{"compound": "α-Ga2O3 (R-3c) doped with Sb on 1.56% of the Ga sites (6.5×10²⁰ cm⁻³)", "system": "periodic array of neutral dopants, at the undoped r2SCAN lattice, no spin-orbit coupling", "method": "DFT (r2SCAN)", "remark": "not checked against measurements", "calculated mean energy of the Sb s level in the gap (above the valence band edge) [eV]": 2.53, "calculated bottom of the Sb s level in the gap (above the valence band edge) [eV]": 2.43, "calculated top of the Sb s level in the gap (above the valence band edge) [eV]": 2.55, "filling of the Sb s level in the gap [%]": 100, "share on Sb of the Sb s level in the gap [%]": 34}